Calculated properties

Crystal, System, Method, Remark, Segregation energy from a substitutional site in bulk Mo (negative if bound) [eV]
Ag segregant at the Σ3 (112)[1-10] STGB in bcc Mo, "one solute per 0.73 nm² of GB, occupying the Mo site that is most compressed", r2SCAN, this method missed its lab check, 0.00